Calculated properties

Calculations on MnB2 in P6/mmm, No. 191 (-3.6% biaxial strain in the (11-20) plane, other dimensions held) with MACE-MPA-0 (machine-learned potential) (remark: not the ground state) yield a lowest optical phonon at the zone centre (negative if imaginary) of 406.2 cm⁻¹.
With LDA, we obtain for SnZnS2 in R3m, No. 160 (-1.2% biaxial strain in the (0001) plane) an energy relative to the unstrained cell of 2.557 meV/atom and a mean in-plane stress, positive in tension of -1.462 GPa.